Calculated properties

vanadium nitride (VN) in P-6m2, F diffusing interstitially, F kicks out N and occupies its site en route, highest-energy saddle for three-dimensional diffusion, (3 V + 2 N)-coordinated F, host N displaced off-site by DFT-r2SCAN => nearest F–V separation 1.78 Å, nearest F–N separation 1.90 Å, off-center displacement of F from the vacancy at the nearest ideal N site 0.96 Å, jump length of F 1.79 Å